When a Zn atom (bonded to 4 O; 3.66 Å from the defect) at interstitial H (charge -1; as H on metal; nearest metals In at 1.9 Å, In at 2.3 Å, Ga at 3.2 Å, In at 3.2 Å and In at 3.3 Å) in amorphous InGaZnO₄ with a low mass density of 5.53 g cm⁻³ is calculated with r2SCAN (remark: such values missed their lab check; a learned potential made the glass; usually not the lowest form at this charge), the C_Q (e²qQ/h) of ⁶⁷Zn is 13.8 MHz and the EFG asymmetry parameter η is 0.61.